Simulation summary

We ran DD-r2SCAN on the indium-vacancy pair (In$_{\mathrm{Hf}}$–Vac$_{\mathrm{O}}$) in baddeleyite-type HfO$_2$ (oxygen site having 3 hafnium neighbours, mean distance 2.08 Å, excess of spin-up over spin-down worth 1 μB at charge +2 and 0 μB at charge +1) (remark: the host also self-traps holes; such values missed their lab check) and found that its vertical optical transition energy for hole ionization at q = +2 is 2.15 eV.